Computed values

Formula	Case	Method	Remark	E_B(C 1s) (adsorbate-free surface E_vac = 0, calibrated to one experimental line) [eV]
amorphous SiO2 surface at a coverage of 4.1 OH per nm²	C atom (in C7H20NSi, which has no bond to the surface; bonded to 3 H and Si; one of 3 alike) of reacted SiMe3(NEt2) (turned into C7H20NSi (with H from the slab, with no bond to the surface)), coverage = 0.69/nm2	r2SCAN ΔSCF on r2SCAN+rVV10 geometries	its lab check passed, but had no case like this; one small patch, and a learned potential made the glass; the surface is metastable, as it has a lower form; other products may be lower	290.05